DFT results

Pd2AgAuZn [Cmcm] by DFT (PBEsol) => ΔEf -0.3 eV per atom
ordered Mg0.4Hg0.4Zn0.2S [R3m] by PET-OMat-S (machine-learned potential) => ΔEf -0.8 eV per atom
Cu6Sn [R-3m] by AM05 (remark: doubtful: it includes the strain energy of another functional's geometry) => ΔEf 0.0 eV per atom
NbCrIr6 [P4/mmm] by DFT (r2SCAN) => ΔEf -0.4 eV per atom
ZrIrSi [P-62m] by DFT (r2SCAN) => ΔEf -1.0 eV per atom
LaY2Lu3O9 [Cm] by hybrid DFT (HSE06) => ΔEf -3.7 eV per atom
ThTlAuSe3 [Cmcm] by MACE-MPA-0 (machine-learned potential) => ΔEf -1.0 eV per atom
Ta12Os3Ru [I4/mmm] by vdW-DF-cx (remark: doubtful: it includes the strain energy of another functional's geometry) => ΔEf -0.3 eV per atom
RuAsTe [P2_1] by hybrid DFT (HSE06) (remark: doubtful: it includes the strain energy of another functional's geometry) => ΔEf -0.5 eV per atom
ordered Sr0.75Ca0.25O [Cmmm] by DFT (LDA) (remark: doubtful: it includes the strain energy of another functional's geometry) => ΔEf -3.1 eV per atom
Ba2CoCuN [P4/mmm] by MACE-MPA-0 (machine-learned potential) => ΔEf -0.2 eV per atom
Cd4S3Se [Pmn21] by PBEsol+D3(BJ) (remark: doubtful: it includes the strain energy of another functional's geometry) => ΔEf -0.6 eV per atom